## Mg₄Pd₂GaAl in P6̄m2, No. 187, substitutional In impurity at the Pd site (next to 3 Al and 8 Mg), 1 of 8 replaced
HSE03 results
remark: doubtful
density of states within about 0.4 eV of the Fermi level: 0.223 states/eV per atom

## ZrNi₅Al₄ in P4/mmm, No. 123, (110) surface plane, slab thickness = 8.2 Å
DFT (LDA) results
work function: 4.3 eV

## Be₂In₄SiGeN₈ in Amm2, No. 38
hybrid DFT (HSE06) results
density: 6.040 g/cm³
mean distance to the nearest neighbour: 1.886 Å
lattice constant a: 6.395 Å
lattice constant b: 6.391 Å
lattice constant c: 9.285 Å
mean distance from Si to its 4 nearest neighbours: 1.783 Å

## Cu₄Al₃ in R3̄, No. 148, neutral H at an interstitial site, 28-atom supercell
r²SCAN+D3(BJ)-ATM results
density of states within about 0.4 eV of the Fermi level: 0.195 states/eV per atom

## Fe₂NiGa in P4/mmm, No. 123, neutral Fe-on-Ga antisite defect, 32-atom supercell
DFT-PBEsol results
density of states within about 0.4 eV of the Fermi level: 0.875 states/eV per atom
spin polarisation near the Fermi level: -35.35 %
net spin moment of the cell: 41.67 μB
largest spin moment on one atom: 2.530 μB

## Mn₃ReAu₄Ga₈ in Fmm2, No. 42
DFT-PBEsol results
calculated band gap: 0.0 eV

## CoPtNi₂Al₄ in I4/mmm, No. 139
DFT-PBEsol results
density of states within about 0.4 eV of the Fermi level: 0.499 states/eV per atom
spin polarisation near the Fermi level: -11.37 %
largest spin moment on one atom: 0.680 μB

## CaZrO₃ in R3̄, No. 148
DFT (r2SCAN) results
lattice constant a: 5.580 Å
lattice constant c: 15.20 Å

## NdCo₂As₂ in I4/mmm, No. 139
OFR2 results
density of states within about 0.2 eV of the Fermi level: 1.401 states/eV per atom
spin polarisation near the Fermi level: 64.94 %
largest spin moment on one atom: 2.586 μB

## Y₃Pd₃Si₂Ge in P6̄2m, No. 189
PBEsol+DMFT results
calculated band gap: 0.0 eV

## PtCu₃ in I4/mmm, No. 139, (100) surface plane, slab thickness = 7.4 Å
PET-OMat-S (machine-learned potential) results
surface energy: 1.7 J/m2

## BaWO₄ in C2/c, No. 15, substitutional Mo impurity at the W site, 1 of 4 replaced
DFT (r2SCAN) results
remark: doubtful
substitution energy: 0.4 eV

## half-Heusler TiPtGe in F4̄3m, No. 216, substitutional Gd impurity at the Ti site, 1 of 8 replaced
DFT-PBEsol results
substitution energy: 0.6 eV

## TlHCl₂ in P2₁/m, No. 11, sheet, 3-layer slab
HISS+SOC results
calculated smallest direct gap: 4.290 eV

## La₄SbSe₂S in Imma, No. 74, (110) surface plane, slab thickness = 6.1 Å
DFT (LDA) results
work function: 3.3 eV

## Ti3Pt5 in P4/mmm, (110) surface, 9.3 Å film
DFT (r2SCAN) results
mean distance to the nearest neighbour: 2.599 Å
distance between the film's outermost nuclei: 7.000 Å
shortest distance between two atoms: 2.547 Å

## ZrCuAl in P31m, No. 157, neutral Cu-on-Al antisite defect, 27-atom supercell
DFT-PBEsol results
density of states within about 0.4 eV of the Fermi level: 0.571 states/eV per atom

## YNi₂Zn in Pmma, No. 51, substitutional Pd impurity at the Ni site (11-fold site), with 6.25% palladium
hybrid DFT (HSE06) results
density of states within about 0.4 eV of the Fermi level: 0.473 states/eV per atom

## La3Pt2Si4 in C2/m, neutral Pt vacancy, 27-atom cell, from the pure elements
WC results
remark: doubtful: it includes the strain energy of another functional's geometry
formation energy: 3.0 eV

## HNiOCl in R3m, (010) surface, 9.7 Å film
hybrid DFT (HSE06) results
net magnetic moment: 0.5 μB/atom

## MgZrIrAl in F-43m, (110) surface, 4.5 Å film
hybrid DFT (HSE06) results
calculated band gap: 0.3 eV

## La₆PtSe₃S₂ in P1̄, No. 2, neutral Pt-on-S antisite defect, 36-atom supercell, referenced to the pure elements
hybrid DFT (HSE06) results
remark: doubtful: it includes the strain energy of another functional's geometry
formation energy: 2.5 eV

## HfTi3Sn2 in Amm2
DFT-PBEsol results
volume: 19 Å³/atom

## Hf3ZrPd2 in P4mm, (110) surface, 6.9 Å film
DFT-PBEsol results
surface energy: 2.1 J/m2

## InAl2Sb3 in Pm, neutral Sb-on-In antisite (site 2 of 2), 48-atom cell
CAM-B3LYP results
calculated gap between filled and empty levels: 2.747 eV

## Ba₂CaAu in P4/mmm, No. 123, substitutional Cu impurity at the Au site, 1 of 8 replaced
DFT (r2SCAN) results
density of states within about 0.4 eV of the Fermi level: 0.987 states/eV per atom

## MnZrS₃ in P2₁/m, No. 11
optB86b-vdW results
density of states within about 0.2 eV of the Fermi level: 0.290 states/eV per atom
spin polarisation near the Fermi level: 61.06 %
largest spin moment on one atom: 4.047 μB

## MoPt₂SiGe₂ in Pmc2₁, No. 26, (010) surface plane, slab thickness = 9.3 Å
hybrid DFT (HSE06) results
calculated band gap: 0.0 eV

## Ta₄Al₃ in P6/mmm, No. 191, substitutional vanadium impurity at the Ta site (8-fold site), 1 of 16 replaced
mBEEF results
density of states within about 0.4 eV of the Fermi level: 0.753 states/eV per atom

## Nb3Mo3Pt2 in R32
DFT-PBEsol results
formation energy: -0.3 eV/atom

## In12Ga3SiN14 in I-4
DFT (r2SCAN) results
lattice constant a: 7.862 Å
lattice constant c: 14.81 Å

## InTaO₄ in I4₁md, No. 109
hybrid DFT (HSE06) results
calculated widest gap near the Fermi level: 4.318 eV
calculated gap between filled and empty levels: 4.318 eV